DFT results

Within HISS, the (110) surface plane of Co2NiCu2 [No. 107] (3.5 Å film) (remark: doubtful: the cells may be in different spin or electronic states, so their differences needn't come from the stated change) is found to have a magnetic moment of 0.95 μB per atom.
The (110) surface plane of MgMnAu2 [No. 123] (6.8 Å film) was studied in HSE06 hybrid DFT, where its mean density of states in a window of roughly ±0.2 eV centred on E_F equals 0.314 states/eV per atom and its largest on-site spin moment equals 4.546 Bohr magnetons.
Within DFT (PBEsol), Ti8NiIrCo2 [No. 139] is found to have a magnetic moment of 0.04 μB per atom.
Cr_Mn in orthorhombic Ca3Mn2O7 [No. 36] (1 in 8) was studied in r2SCAN meta-GGA (remark: not the ground state), where its net spin magnetic moment per cell equals 23 Bohr magnetons and its largest on-site spin moment equals 2.595 Bohr magnetons.
The (001) surface of ErCoSi2 [Cmcm] (3.9 Å film) was studied in PBEsol+SOC, where its E_surf equals 1.70 J m⁻².
The (11-20) surface plane of Co5Pd3 [No. 156] (5.2 Å film) was studied in HISS (remark: doubtful: the run may have ended in a false, metastable or unconverged electronic or spin state), where its mean density of states in a window of roughly ±0.2 eV centred on E_F equals 0.145 states/eV per atom, its degree of spin polarisation around E_F equals 48.95 % and its largest on-site spin moment equals 2.404 Bohr magnetons.
Within DFT (PBEsol), LiLaNiSn [No. 216] is found to have a unit cell dimension a of 6.703 angstrom, a density ρ of 7.128 g/cm3, an average nearest-neighbor distance ⟨d_NN⟩ of 2.903 angstrom and a mean interatomic distance between lanthanum and its 8 nearest neighbouring atoms of 2.903 angstrom.
Within rVV10, As_Te (site 5 of 5) in Ge2Sb4Se3Te5 [No. 8] (1 in 15) is found to have a substitution energy of 0.36 eV.